{"formula": "[Bi(NH3)6(H2O)]³⁺ complex in water", "case": "capped octahedral, singlet", "xc": "B3LYP-D4/C-PCM with no outer waters", "shortest bond length from Bi to ammonia [Å]": 2.486, "longest bond length from Bi to ammonia [Å]": 2.622, "bond length from Bi to water [Å]": 2.759}